Calculated properties

compound; symmetry; case; theory; remark; result; lab value
orthorhombic SrSnO3; No. 63; -; PBEsol; -; static k value 12.9; SrSnO3 (perovskite, Pnma): static permittivity = 18 (ceramic, 293 K, at 1 MHz)
trigonal TeP2O6F2; No. 147; +1% biaxial (0001) strain at constant perpendicular cell length; r2SCAN+D3(BJ); without LO-TO splitting; highest Γ-point phonon frequency 1067 cm^-1; -
tetragonal Cs2K2OI2; No. 139; -; PBEsol; -; "C44 1.54 GPa; VRH Poisson's ratio 0.318"; -
rhombohedral MgCdO2; No. 166; -; PBEsol; -; "arithmetic mean of the Voigt and Reuss shear moduli 69.85 GPa; VRH Young's modulus 181.2 GPa; C11 244.5 GPa; C12 94.03 GPa; C13 97.41 GPa"; -
hexagonal W3MoSe8; No. 187; (0001) in-plane biaxial strain of -2.4%; r2SCAN+rVV10; -; lowest zone-center optical phonon frequency (negative if imaginary) 15.53 cm^-1; -
hexagonal AgYO2; No. 194; -; HSE06+BSE; -; 589 nm refractive index with excitonic contributions included 2.326; -
hexagonal MgRh5; No. 189; -; HSE06; -; heat of formation -0.14 eV per atom; -
tetragonal MgTiN2; No. 141; with the lattice vectors of MgTaN2; MACE-MPA-0 (machine-learned potential); without LO-TO splitting; highest Γ-point phonon frequency 495 cm^-1; -
tetragonal Li2MgHgAs2; No. 115; -; r2SCAN; -; orientationally averaged effective hole mass (harmonic average) 0.132 m_e; -
Ir3Pt; P4/mmm; -; HISS; -; mean atomic volume 14.1 A^3/atom; -
10H-ZnS; No. 186; (0001) in-plane biaxial strain of -2.4%; HSEsol; -; calculated lowest direct bandgap 3.275 eV; unstrained ZnS (sphalerite, F-43m): band gap = 3.6 eV (at Γ)
monoclinic K2AcScSe4; No. 10; -; optB86b-vdW; -; calculated E_gap 1.65 eV; -